[Ga(C₂H₃N)(H₂O)₅]³⁺(aq), octahedral, singlet, ligand bound by 1 N; ligand, in any protonation state: acetonitrile
functional: ωB97M-V/SMD//B3LYP-D4 with no outer waters
Ga–N(ligand) Wiberg bond index: 0.47
WBI_min(Ga–OH2): 0.39
WBI_max(Ga–OH₂): 0.40